DFT results

monoclinic HfO2 (P21/c), S on O's site next to interstitial H, charge 0, spin 1/2, on the O site with 3 Hf at a mean 2.08 Å, about C1 symmetry, nucleus: Hf with 1 H at 1.98 Å, 6 O at 2.05 to 2.39 Å and 1 S at 2.39 Å, 1.98 Å from the atom with the most spin
functional: hybrid DFT (HSE06)
remark: this charge is never the stable one
net spin on the atom (in its Voronoi cell): 0.106 electrons
net p spin on the atom (in its PAW sphere): 0.004 electrons
net d spin on the atom (in its PAW sphere): 0.115 electrons